DFT results

OsLi3O4(010) slab (C2/m, No. 12), slab thickness = 5.8 Å | HSE06 (remark: not the ground state) | calculated Eg: 2.04 eV
HgPbSeS (Pm, No. 6) | HSE12s | calculated Eg: 1.18 eV
In2AgNi2, (0001) film, film thickness ~10 Å, plane indexed on the ordered lattice | WC | calculated Eg: 0.00 eV
PdCo3 (P-6m2, No. 187) | PBEsol | calculated Eg: 0.00 eV
AgBO2(001) slab (C2/c, No. 15), slab thickness = 7.6 Å | HSE06 | calculated Eg: 3.76 eV
SnGeSe2Te2 (P1, No. 1) | HSEsol | calculated Eg: 0.99 eV
Pd4RhSc5(110) slab (P4/mmm, No. 123), slab thickness = 9.2 Å | HISS | calculated Eg: 0.00 eV
GaFeCsF6(11-20) slab (P312, No. 149), slab thickness = 8.1 Å | HSE06 | calculated Eg: 3.57 eV
MgBa3Ge2 (Ibam, No. 72) | HSE06 | calculated Eg: 0.48 eV
SnGa3Co2 (Fmm2, No. 42) | r2SCAN | calculated Eg: 0.00 eV
ScMn2Al4 (I4/mmm) | HSE06 | calculated Eg: 0.00 eV
Ga6Y6SeS2 (C2/m, No. 12) | r2SCAN | calculated Eg: 0.00 eV
In2Te5 (Cmc2_1, No. 36) | TPSSh | calculated Eg: 1.35 eV
CrW(110) slab (Pm-3m, No. 221), slab thickness = 6.4 Å | PBEsol | calculated Eg: 0.00 eV
K2RbH2F(110) slab (I4/mmm, No. 139), slab thickness = 8.4 Å | HSE06 | calculated Eg: 3.67 eV
Au2Pt3 (C2/m, No. 12) | SOGGA | calculated Eg: 0.00 eV